Zn₂V₃N in P4₁32 | r²SCAN | bandwidth of hyperbolic dispersion 0.00 eV | CIELAB chroma 2 | CIELAB L* 77.5 | a* (CIE 1976 L*a*b*) 2 | b* (yellowness/blueness) 0.0 | flat-surface solar absorptance 42 %
RhTaP in Pnma | r²SCAN | bandwidth of hyperbolic dispersion 0.00 eV | CIELAB chroma 3 | CIELAB L* 77 | a* (CIE 1976 L*a*b*) 1 | b* (yellowness/blueness) 2 | smallest principal value of ħω_p 3.07 eV
Rh3Te2 in Cmcm | r²SCAN | bandwidth of hyperbolic dispersion 0.00 eV | CIELAB chroma 2 | CIELAB L* 78 | a* (CIE 1976 L*a*b*) 1 | b* (yellowness/blueness) -2 | smallest principal value of ħω_p 3.00 eV
Ga₂As₂Te₅ in P3̄m1 | r²SCAN | bandwidth of hyperbolic dispersion 0.00 eV | CIELAB chroma 3 | CIELAB L* 86 | a* (CIE 1976 L*a*b*) 2 | b* (yellowness/blueness) -2 | smallest principal value of ħω_p 2.78 eV
Pt₂Ni₃B₂ in C2/m | r²SCAN | bandwidth of hyperbolic dispersion 0.00 eV | CIELAB chroma 8 | CIELAB L* 80 | a* (CIE 1976 L*a*b*) 0.00 | b* (yellowness/blueness) 8 | smallest principal value of ħω_p 3.85 eV
LaGaSn in P3m1 | r²SCAN | bandwidth of hyperbolic dispersion 0.00 eV | CIELAB chroma 2 | CIELAB L* 75 | a* (CIE 1976 L*a*b*) 0.00 | b* (yellowness/blueness) -1.8 | flat-surface solar absorptance 47 %
GaSc₄S₃ in I4/mmm | r²SCAN | bandwidth of hyperbolic dispersion 0.00 eV | CIELAB chroma 6 | CIELAB L* 71.3 | a* (CIE 1976 L*a*b*) 1 | b* (yellowness/blueness) 6 | smallest principal value of ħω_p 3.13 eV
SnAlMo₃Nb₃ in Pmm2 | r²SCAN+rVV10 | bandwidth of hyperbolic dispersion 0.00 eV | CIELAB chroma 3 | CIELAB L* 79 | a* (CIE 1976 L*a*b*) 2 | b* (yellowness/blueness) -2 | smallest principal value of ħω_p 2.08 eV
Ti₂ScN in Cmmm | r²SCAN+rVV10 | bandwidth of hyperbolic dispersion 0.00 eV | CIELAB chroma 12 | CIELAB L* 78 | a* (CIE 1976 L*a*b*) -1 | b* (yellowness/blueness) 12 | smallest principal value of ħω_p 3.22 eV
Sc₂SrO₂ in I4/mmm | r²SCAN+rVV10 | bandwidth of hyperbolic dispersion 0.19 eV | CIELAB chroma 10 | CIELAB L* 57 | a* (CIE 1976 L*a*b*) 7 | b* (yellowness/blueness) 7 | smallest principal value of ħω_p 1.76 eV
Co3Sn2 in Pnma | r²SCAN | bandwidth of hyperbolic dispersion 0.00 eV | CIELAB chroma 7 | CIELAB L* 77.3 | a* (CIE 1976 L*a*b*) 1 | b* (yellowness/blueness) 7 | smallest principal value of ħω_p 3.37 eV
tantalum monoarsenide in I4₁md | r²SCAN | bandwidth of hyperbolic dispersion 0.00 eV | CIELAB chroma 2 | CIELAB L* 74.1 | a* (CIE 1976 L*a*b*) 0.00 | b* (yellowness/blueness) 2 | flat-surface solar absorptance 51 %
BiRu₂Dy₅ in I4/mcm | r²SCAN | bandwidth of hyperbolic dispersion 0.00 eV | CIELAB chroma 2 | CIELAB L* 78 | a* (CIE 1976 L*a*b*) 0.00 | b* (yellowness/blueness) 2 | smallest principal value of ħω_p 2.49 eV
CoMo₄Zr₉ in P6₃/mmc | r²SCAN | bandwidth of hyperbolic dispersion 0.00 eV | CIELAB chroma 2 | CIELAB L* 81.7 | a* (CIE 1976 L*a*b*) 0.00 | b* (yellowness/blueness) 2 | smallest principal value of ħω_p 1.93 eV
Co₃Y₂ in Cmce | r²SCAN+rVV10 | bandwidth of hyperbolic dispersion 0.00 eV | CIELAB chroma 2 | CIELAB L* 77 | a* (CIE 1976 L*a*b*) 0.00 | b* (yellowness/blueness) -2 | smallest principal value of ħω_p 1.32 eV
MoTa₂Ti in Immm | r²SCAN+rVV10 | bandwidth of hyperbolic dispersion 0.00 eV | CIELAB chroma 5 | CIELAB L* 77 | a* (CIE 1976 L*a*b*) 5 | b* (yellowness/blueness) 2 | smallest principal value of ħω_p 4.89 eV
SnZnNi₆ in Fm3̄m | r²SCAN | bandwidth of hyperbolic dispersion 0.00 eV | CIELAB chroma 11 | CIELAB L* 85 | a* (CIE 1976 L*a*b*) -3 | b* (yellowness/blueness) 10 | smallest principal value of ħω_p 3.74 eV
Hf2S in P63/mmc | r²SCAN | bandwidth of hyperbolic dispersion 0.00 eV | CIELAB chroma 3 | CIELAB L* 76 | a* (CIE 1976 L*a*b*) 1 | b* (yellowness/blueness) 3 | smallest principal value of ħω_p 2.98 eV
Sc₄SbTe₃ in P6₃/mmc | r²SCAN+D4 | bandwidth of hyperbolic dispersion 0.00 eV | CIELAB chroma 11 | CIELAB L* 59 | a* (CIE 1976 L*a*b*) 10 | b* (yellowness/blueness) -4 | smallest principal value of ħω_p 1.92 eV
FeMn₄Ge in Cmmm | r²SCAN | bandwidth of hyperbolic dispersion 0.08 eV | CIELAB chroma 6 | CIELAB L* 81 | a* (CIE 1976 L*a*b*) -1 | b* (yellowness/blueness) 5 | smallest principal value of ħω_p 0.89 eV
Al₃RuSc₂ in P6₃/mmc | r²SCAN+rVV10 | bandwidth of hyperbolic dispersion 0.00 eV | CIELAB chroma 4 | CIELAB L* 79 | a* (CIE 1976 L*a*b*) 1 | b* (yellowness/blueness) 4 | smallest principal value of ħω_p 2.29 eV
TaMn2B4 in Immm | r²SCAN | bandwidth of hyperbolic dispersion 0.00 eV | CIELAB chroma 5 | CIELAB L* 79 | a* (CIE 1976 L*a*b*) 0.00 | b* (yellowness/blueness) 5 | smallest principal value of ħω_p 3.74 eV
RhMg₂Ge in P6₃/mmc | r²SCAN | bandwidth of hyperbolic dispersion 0.27 eV | CIELAB chroma 8 | CIELAB L* 80 | a* (CIE 1976 L*a*b*) -3 | b* (yellowness/blueness) 7 | smallest principal value of ħω_p 1.53 eV
PdNi₂Sc₆ in Immm | r²SCAN | bandwidth of hyperbolic dispersion 0.00 eV | CIELAB chroma 5 | CIELAB L* 78 | a* (CIE 1976 L*a*b*) 1 | b* (yellowness/blueness) 4 | smallest principal value of ħω_p 1.61 eV
Sc₆GeTe₅ in C2/m | r²SCAN+rVV10 | bandwidth of hyperbolic dispersion 0.00 eV | CIELAB chroma 3 | CIELAB L* 62.6 | a* (CIE 1976 L*a*b*) -3 | b* (yellowness/blueness) 0.0 | smallest principal value of ħω_p 2.87 eV
CoMnB₃ in Cmcm | r²SCAN | bandwidth of hyperbolic dispersion 0.00 eV | CIELAB chroma 5 | CIELAB L* 78 | a* (CIE 1976 L*a*b*) 0.00 | b* (yellowness/blueness) 5 | smallest principal value of ħω_p 2.41 eV
Bi₂O₅B in Cmc2₁ | r²SCAN | bandwidth of hyperbolic dispersion 0.46 eV | CIELAB chroma 6 | CIELAB L* 42 | a* (CIE 1976 L*a*b*) -6 | b* (yellowness/blueness) -2 | smallest principal value of ħω_p 1.18 eV
Hf₃Si₂ in P4/mbm | r²SCAN | bandwidth of hyperbolic dispersion 0.00 eV | CIELAB chroma 4 | CIELAB L* 75 | a* (CIE 1976 L*a*b*) 0.00 | b* (yellowness/blueness) 4 | smallest principal value of ħω_p 3.32 eV
lanthanum ditelluride in Pma2 | r²SCAN+rVV10 | bandwidth of hyperbolic dispersion 0.00 eV | CIELAB chroma 5 | CIELAB L* 63.2 | a* (CIE 1976 L*a*b*) 4 | b* (yellowness/blueness) -3 | flat-surface solar absorptance 56 %
Sc₃BiTe₂ in Immm | r²SCAN+D4 | bandwidth of hyperbolic dispersion 0.00 eV | CIELAB chroma 6 | CIELAB L* 63 | a* (CIE 1976 L*a*b*) 1 | b* (yellowness/blueness) -6 | smallest principal value of ħω_p 3.91 eV
La₃SbSe₂ in Immm | r²SCAN | bandwidth of hyperbolic dispersion 0.00 eV | CIELAB chroma 1 | CIELAB L* 56 | a* (CIE 1976 L*a*b*) -1 | b* (yellowness/blueness) 0.0 | smallest principal value of ħω_p 4.16 eV
W₂V₂TaSi₁₀ in I4/mmm | r²SCAN | bandwidth of hyperbolic dispersion 0.00 eV | CIELAB chroma 0.0 | CIELAB L* 73.4 | a* (CIE 1976 L*a*b*) 0.00 | b* (yellowness/blueness) 0.0 | smallest principal value of ħω_p 2.01 eV